| crystal | symmetry | system | functional | remark | result |
|---|---|---|---|---|---|
| ordered SrSe0.25Te0.75 | Cmmm, orthorhombic | - | PET-OMat-S (machine-learned potential) | - | frequency of the lowest Γ-point optical mode (negative values denote imaginary frequencies) 49.75 cm^-1 |
| Sr2AlAsO6 | Fm-3m, cubic | - | r2SCAN meta-GGA | without LO-TO splitting | highest phonon wavenumber at q = 0 (without LO–TO splitting) 800 cm^-1 |
| TiMoCo6 | P4/mmm | on the lattice of TiMoRu6 | PBEsol+SOC | doubtful | magnetization M 0.5 μB per atom |
| Ta3Te | Pm-3n, cubic | - | r2SCAN-L | - | DOS within ~0.2 eV of E_F 0.527 states/eV per atom |
| LaAg2Al2 | I4/mmm | - | r2SCAN meta-GGA | - | DOS within ~0.2 eV of E_F 0.557 states/eV per atom |
| fluorite-type NiSi2 | - | under biaxial strain of +1% in the (001) plane | WC | - | DOS within ~0.2 eV of E_F 0.297 states/eV per atom; Fermi velocity averaged over the Fermi surface 6.588 10⁵ m/s |
| AgNa2LaI6 | R3, rhombohedral | - | WC | - | conduction-band effective mass 0.95 m₀ |
| LaZnGa2 | R-3m | - | LAK | - | DOS within ~0.2 eV of E_F 0.323 states/eV per atom; Fermi velocity averaged over the Fermi surface 6.493 10⁵ m/s |